First-principles data

[r2SCAN] amorphous Ni65Ti35 (remark: a learned potential made the glass; some cells are partly ordered; this method failed its lab check): thermal conductivity (electronic + lattice) at 300 K = 4.81 W/(m·K), electron thermal conductivity at 300 K = 3.91 W/(m·K), phononic thermal conductivity k_ph at 300 K = 0.90 W/(m·K)
[r2SCAN] TiCaW glass (atomic ratio Ti:Ca:W = 70:24:6) (remark: a learned potential made the glass; the alloy has partly unmixed; this method failed its lab check): thermal conductivity (electronic + lattice) at 300 K = 3.99 W/(m·K), electron thermal conductivity at 300 K = 3.43 W/(m·K), phononic thermal conductivity k_ph at 300 K = 0.56 W/(m·K)
[r2SCAN] TaMoNi glass (atomic ratio Ta:Mo:Ni = 76:19:5) (remark: a learned potential made the glass; some cells are partly ordered; this method failed its lab check): thermal conductivity (electronic + lattice) at 300 K = 5.72 W/(m·K), electron thermal conductivity at 300 K = 5.18 W/(m·K), phononic thermal conductivity k_ph at 300 K = 0.54 W/(m·K)
[r2SCAN] NiZrN glass (atomic ratio Ni:Zr:N = 54:19:27) (remark: a learned potential made the glass; the alloy has partly unmixed; this method failed its lab check): thermal conductivity (electronic + lattice) at 300 K = 3.53 W/(m·K), electron thermal conductivity at 300 K = 2.87 W/(m·K), phononic thermal conductivity k_ph at 300 K = 0.66 W/(m·K)
[r2SCAN] ZrSi glass (atomic ratio Zr:Si = 61:39) (remark: a learned potential made the glass; this method failed its lab check): thermal conductivity (electronic + lattice) at 300 K = 3.92 W/(m·K), electron thermal conductivity at 300 K = 3.41 W/(m·K), phononic thermal conductivity k_ph at 300 K = 0.50 W/(m·K)
[r2SCAN] WAlZrB glass (atomic ratio W:Al:Zr:B = 68:14:6:12) (remark: a learned potential made the glass; this method failed its lab check): thermal conductivity (electronic + lattice) at 300 K = 4.68 W/(m·K), electron thermal conductivity at 300 K = 4.14 W/(m·K), phononic thermal conductivity k_ph at 300 K = 0.54 W/(m·K)
[r2SCAN] amorphous Ni67Ca16P12W5 (remark: a learned potential made the glass; this method failed its lab check): thermal conductivity (electronic + lattice) at 300 K = 4.57 W/(m·K), electron thermal conductivity at 300 K = 3.99 W/(m·K), phononic thermal conductivity k_ph at 300 K = 0.58 W/(m·K)
[r2SCAN] amorphous Ni57Zn43 (remark: a learned potential made the glass; some cells are partly ordered; this method failed its lab check): thermal conductivity (electronic + lattice) at 300 K = 10.2 W/(m·K), electron thermal conductivity at 300 K = 9.35 W/(m·K), phononic thermal conductivity k_ph at 300 K = 0.89 W/(m·K)
[r2SCAN] NiZrSi glass (atomic ratio Ni:Zr:Si = 57:35:8) (remark: a learned potential made the glass; this method failed its lab check): thermal conductivity (electronic + lattice) at 300 K = 4.63 W/(m·K), electron thermal conductivity at 300 K = 3.97 W/(m·K), phononic thermal conductivity k_ph at 300 K = 0.66 W/(m·K)
[r2SCAN] WMo glass (atomic ratio W:Mo = 55:45) (remark: a learned potential made the glass; some cells are partly ordered; this method failed its lab check): thermal conductivity (electronic + lattice) at 300 K = 7.18 W/(m·K), electron thermal conductivity at 300 K = 6.55 W/(m·K), phononic thermal conductivity k_ph at 300 K = 0.63 W/(m·K)
[r2SCAN] NiZrSi glass (atomic ratio Ni:Zr:Si = 54:19:27) (remark: a learned potential made the glass; this method failed its lab check): thermal conductivity (electronic + lattice) at 300 K = 4.26 W/(m·K), electron thermal conductivity at 300 K = 3.59 W/(m·K), phononic thermal conductivity k_ph at 300 K = 0.67 W/(m·K)
[r2SCAN] WTi glass (atomic ratio W:Ti = 51:49) (remark: a learned potential made the glass; some cells are partly ordered; this method failed its lab check): thermal conductivity (electronic + lattice) at 300 K = 5.32 W/(m·K), electron thermal conductivity at 300 K = 4.79 W/(m·K), phononic thermal conductivity k_ph at 300 K = 0.53 W/(m·K)
[r2SCAN] ZrIrSiP glass (atomic ratio Zr:Ir:Si:P = 56:14:5:25) (remark: a learned potential made the glass; this method failed its lab check): thermal conductivity (electronic + lattice) at 300 K = 3.63 W/(m·K), electron thermal conductivity at 300 K = 3.21 W/(m·K), phononic thermal conductivity k_ph at 300 K = 0.43 W/(m·K)
[r2SCAN] amorphous Cu31Zr27Zn26Si16 (remark: a learned potential made the glass; some cells are partly ordered; this method failed its lab check): thermal conductivity (electronic + lattice) at 300 K = 4.20 W/(m·K), electron thermal conductivity at 300 K = 3.62 W/(m·K), phononic thermal conductivity k_ph at 300 K = 0.58 W/(m·K)
[r2SCAN] MoTiN glass (atomic ratio Mo:Ti:N = 47:20:33) (remark: a learned potential made the glass; this method failed its lab check): thermal conductivity (electronic + lattice) at 300 K = 4.55 W/(m·K), electron thermal conductivity at 300 K = 3.86 W/(m·K), phononic thermal conductivity k_ph at 300 K = 0.69 W/(m·K)
[r2SCAN] WTiSi glass (atomic ratio W:Ti:Si = 70:11:19) (remark: a learned potential made the glass; some cells are partly ordered; this method failed its lab check): thermal conductivity (electronic + lattice) at 300 K = 4.69 W/(m·K), electron thermal conductivity at 300 K = 4.20 W/(m·K), phononic thermal conductivity k_ph at 300 K = 0.48 W/(m·K)
[r2SCAN] WCuAl glass (atomic ratio W:Cu:Al = 59:29:12) (remark: a learned potential made the glass; some cells are partly ordered; this method failed its lab check): thermal conductivity (electronic + lattice) at 300 K = 4.92 W/(m·K), electron thermal conductivity at 300 K = 4.39 W/(m·K), phononic thermal conductivity k_ph at 300 K = 0.54 W/(m·K)
[r2SCAN] TaCuTi glass (atomic ratio Ta:Cu:Ti = 79:15:6) (remark: a learned potential made the glass; some cells are partly ordered; this method failed its lab check): thermal conductivity (electronic + lattice) at 300 K = 5.50 W/(m·K), electron thermal conductivity at 300 K = 4.99 W/(m·K), phononic thermal conductivity k_ph at 300 K = 0.51 W/(m·K)
[r2SCAN] WIr glass (atomic ratio W:Ir = 63:37) (remark: a learned potential made the glass; some cells are partly ordered; this method failed its lab check): thermal conductivity (electronic + lattice) at 300 K = 5.48 W/(m·K), electron thermal conductivity at 300 K = 4.86 W/(m·K), phononic thermal conductivity k_ph at 300 K = 0.62 W/(m·K)
[r2SCAN] amorphous Zr73Al27 (remark: a learned potential made the glass; this method failed its lab check): thermal conductivity (electronic + lattice) at 300 K = 4.71 W/(m·K), electron thermal conductivity at 300 K = 4.20 W/(m·K), phononic thermal conductivity k_ph at 300 K = 0.52 W/(m·K)
[r2SCAN] NiWB glass (atomic ratio Ni:W:B = 63:20:17) (remark: a learned potential made the glass; this method failed its lab check): thermal conductivity (electronic + lattice) at 300 K = 5.92 W/(m·K), electron thermal conductivity at 300 K = 5.24 W/(m·K), phononic thermal conductivity k_ph at 300 K = 0.68 W/(m·K)
[r2SCAN] amorphous Zr54Ca46 (remark: a learned potential made the glass; the alloy has partly unmixed; this method failed its lab check): thermal conductivity (electronic + lattice) at 300 K = 4.77 W/(m·K), electron thermal conductivity at 300 K = 4.34 W/(m·K), phononic thermal conductivity k_ph at 300 K = 0.43 W/(m·K)
[r2SCAN] WZrB glass (atomic ratio W:Zr:B = 77:13:10) (remark: a learned potential made the glass; this method failed its lab check): thermal conductivity (electronic + lattice) at 300 K = 5.25 W/(m·K), electron thermal conductivity at 300 K = 4.71 W/(m·K), phononic thermal conductivity k_ph at 300 K = 0.54 W/(m·K)
[r2SCAN] ZrLaTaCu glass (atomic ratio Zr:La:Ta:Cu = 51:20:19:10) (remark: a learned potential made the glass; the alloy has partly unmixed; this method failed its lab check): thermal conductivity (electronic + lattice) at 300 K = 5.48 W/(m·K), electron thermal conductivity at 300 K = 5.08 W/(m·K), phononic thermal conductivity k_ph at 300 K = 0.40 W/(m·K)
[r2SCAN] Cu4NbNiTiZr glass (remark: a learned potential made the glass; this method failed its lab check): thermal conductivity (electronic + lattice) at 300 K = 5.12 W/(m·K), electron thermal conductivity at 300 K = 4.39 W/(m·K), phononic thermal conductivity k_ph at 300 K = 0.73 W/(m·K)
[r2SCAN] TiCuSi glass (atomic ratio Ti:Cu:Si = 53:15:32) (remark: a learned potential made the glass; this method failed its lab check): thermal conductivity (electronic + lattice) at 300 K = 4.20 W/(m·K), electron thermal conductivity at 300 K = 3.47 W/(m·K), phononic thermal conductivity k_ph at 300 K = 0.73 W/(m·K)
[r2SCAN] ZrNi glass (atomic ratio Zr:Ni = 76:24) (remark: a learned potential made the glass; this method failed its lab check): thermal conductivity (electronic + lattice) at 300 K = 5.39 W/(m·K), electron thermal conductivity at 300 K = 4.79 W/(m·K), phononic thermal conductivity k_ph at 300 K = 0.60 W/(m·K)
[r2SCAN] amorphous Ti63W23B14 (remark: a learned potential made the glass; some cells are partly ordered; this method failed its lab check): thermal conductivity (electronic + lattice) at 300 K = 4.75 W/(m·K), electron thermal conductivity at 300 K = 4.14 W/(m·K), phononic thermal conductivity k_ph at 300 K = 0.61 W/(m·K)
[r2SCAN] ZrSi glass (atomic ratio Zr:Si = 62:38) (remark: a learned potential made the glass; this method failed its lab check): thermal conductivity (electronic + lattice) at 300 K = 3.89 W/(m·K), electron thermal conductivity at 300 K = 3.39 W/(m·K), phononic thermal conductivity k_ph at 300 K = 0.49 W/(m·K)